Simulation summary

Q: What does DFT-r2SCAN give for Li4RuBe12Al12 (I-43m)?
A: The current spin polarization (I_maj − I_min)/(I_maj + I_min) is 0.00 %, the smallest principal value of the plasma frequency tensor is 4.05 eV, the max. eigenvalue of the ωp tensor is 4.05 eV, the ρλ product is 17.7 10⁻¹⁶ Ω m², the product of bulk resistivity and mean free path along the most favourable axis is 17.7 10⁻¹⁶ Ω m² and the ρλ along the worst axis is 17.7 10⁻¹⁶ Ω m².

Task: estimate the DFT-r2SCAN result for rhombohedral V4Mo3 (R-3, No. 148).
Answer: current spin polarization (I_maj − I_min)/(I_maj + I_min) 0.00 %, smallest principal value of the plasma frequency tensor 5.04 eV, max. eigenvalue of the ωp tensor 5.31 eV, ρλ product 8.3 10⁻¹⁶ Ω m², product of bulk resistivity and mean free path along the most favourable axis 7.7 10⁻¹⁶ Ω m² and ρλ along the worst axis 8.7 10⁻¹⁶ Ω m²